Computed values

Within PBEsol, the (10-11) surface of ZrTa2Ir2Ga2 (space group R-3m) (3.7 Å film) is found to have a work function of 4.69 eV. Within LDA, a (100)-oriented BaAuIn$_{2}$Ge surface (space group I4mm) (7.0 Å slab) is found to have a surface energy of 0.80 J/m2. BiGaO$_{3}$ (space group P$\bar{1}$) was studied in DD-RSH-CAM, where its calculated widest gap near the Fermi level equals 5.255 eV and its calculated gap between filled and empty levels equals 5.255 eV. Al replacing Mg (AlMg) (6-fold site) in Mg$_{3}$Nb$_{6}$O$_{11}$ (space group P$\bar{3}$m1) (1 in every 6 substituted) was studied in r2SCAN+rVV10, where its substitution energy equals 0.43 eV. Within PBEsol+D3(BJ), neutral Ga on the As site (GaAs) (site 3 of 3) in GaAl$_{5}$P$_{3}$As$_{3}$ (space group Pm) (24-atom supercell, elemental reference states) (remark: doubtful: it includes the strain energy of another functional's geometry) is found to have a formation energy of 2.85 eV. Within HSE06, the (110) surface of Hf2NiC (space group Cmcm) (13.1 Å film) is found to have a calculated band gap of 0.00 eV. CdHg$_{2}$Zn$_{2}$S$_{5}$ (space group Cm) was studied in PBEsol, where its calculated band gap equals 0.54 eV. TlPbBr$_{3}$ (space group Cmcm) was studied in LDA, where its mean electron effective mass equals 0.40 m_e. Within HSE06, neutral Cu on the Au site (CuAu) (next to 2 Au and 10 Cu) in Au$_{3}$Cu$_{7}$ (space group P$\bar{1}$) (30-atom cell, Cu-rich growth conditions) (remark: doubtful: it includes the strain energy of another functional's geometry) is found to have a formation energy of -0.09 eV. A (001) film of Ir2Ni (about 12 Å thick ({110} on the underlying cubic axes), with Pd for the outermost Ir) was studied in rev-vdW-DF2, where its density of states within about 0.2 eV of the Fermi level equals 1.353 states/eV per atom. Within PBEsol, the neutral In vacancy (VIn) in Mg$_{2}$InN (space group R$\bar{3}$m) (periodic cell with 28 atoms) is found to have a density of states within about 0.4 eV of the Fermi level of 0.282 states/eV per atom. Cs₂UBr₆ (space group Fm3̄m, No. 225) was studied in MS-PBEl, where its net magnetic moment equals 0.22 μB/atom. Te substituting for I in Mo3S3I (space group R-3) (1 in 4) was studied in r2SCAN-L, where its density of states within about 0.4 eV of the Fermi level equals 0.624 states/eV per atom. Neutral interstitial Na ($\mathrm{Na_{i}}$) in Cs$_{2}$NaVI$_{6}$ (space group P$\bar{3}$m1) (periodic cell with 30 atoms) was studied in r2SCAN+D3(BJ)-ATM (remark: doubtful: the cells may be in different spin or electronic states, so their differences needn't come from the stated change), where its density of states within about 0.4 eV of the Fermi level equals 0.172 states/eV per atom. lacunar spinel Nb$_{4}$GaS$_{8}$ was studied in r²SCAN, where its density of states within about 0.4 eV of the Fermi level equals 0.481 states/eV per atom. Within HSE06, a (110)-oriented Zr$_{4}$AuIn$_{3}$ surface (space group P4/mmm) (8.8 Å slab) is found to have a calculated band gap of 0.00 eV. Within r2SCAN+SOC, a (10$\bar{1}$0)-oriented TiPdAl surface (space group P6$_{3}$/mmc) (11.5 Å slab) is found to have a work function of 4.88 eV. Within HSE06, the neutral Li vacancy (VLi) (site 1 of 4) in Li$_{4}$CuCl$_{5}$ (space group R3m) (periodic cell with 40 atoms) (remark: doubtful: a missing or small moment may come from starting with too little spin, or none) is found to have a calculated widest gap near the Fermi level of 4.218 eV, a calculated gap between filled and empty levels of 0.000 eV, a net spin moment of the cell of 0.000 μB and a largest spin moment on one atom of 0.000 μB. O replacing B (OB) in CrB$_{4}$ (space group Immm) (1 in every 24 substituted) was studied in r²SCAN, where its lattice constant a equals 2.881 Å, its lattice constant b equals 4.816 Å, its lattice constant c equals 5.427 Å, its mean distance from the doped site to its 4 nearest neighbours equals 1.944 Å and its change in volume per atom equals 2.261 %. La replacing Mo (LaMo) in α-MoTe$_{2}$ (1 in every 8 substituted) was studied in vdW-DF-cx (remark: doubtful: the moment doesn't fit the electron count, so bands are partly filled on this k-mesh), where its net spin moment of the cell equals 2.231 μB and its largest spin moment on one atom equals 0.376 μB. La6Co2Ni (space group P-31m) was studied in PET-OMat-S (machine-learned potential), where its volume equals 31.4 Å³/atom. Hf$_{2}$Ge (space group I4/mcm) was studied in MS0, where its density of states within about 0.4 eV of the Fermi level equals 0.429 states/eV per atom. a (100)-oriented RbMgSb surface (space group P4/nmm) (12.1 Å slab) was studied in TM, where its electron affinity equals 2.55 eV. Within PBEsol+U, a neutral S vacancy (site 3 of 3) in La3CoGaS7 (space group P63) (24-atom cell) is found to have a net spin moment of the cell of 6 μB and a largest spin moment on one atom of 2.625 μB.